Computed values

infinite-layer CuCaO2, +1.6% biaxial strain in the (110) plane by PBEsol -> electron-phonon interaction constant lambda 0.121, conduction-electron mean free path at 300 K 28.55 nm
TiCrNaS4 (Cm) by TPSSh -> computed band-gap energy 1.0 eV
Ba6SSe3Te2 (C2/m) by PBEsol -> average ε∞ 5.728, directionally averaged long-wavelength refractive index 2.393
SnPb2MgTe3S (Pm) by r2SCAN -> E_f -0.6 eV atom⁻¹
Zn3IrBa (I4mm) by PET-OMAD-S (machine-learned potential) (remark: doubtful: it relaxed to a cell whose proportions differ from the given one's by over 8%) -> E_f -0.1 eV atom⁻¹
CuLaCa2Ba (P4/mmm) by MACE-MPA-0 (machine-learned potential) -> frequency of the lowest Γ-point optical mode (negative values denote imaginary frequencies) 33.28 cm-1
LiNbO3-type MgSiO3, at 4.5 GPa by M06 -> computed lowest direct band-gap energy E_dir 8.864 eV; vs experiment: MgSiO3 (enstatite, Pbca) at ambient pressure: band gap 8.8 eV (300 K, normal-incidence specular reflectance)
LuAcTe3 (Cmcm) by HISS -> computed band-gap energy 1.0 eV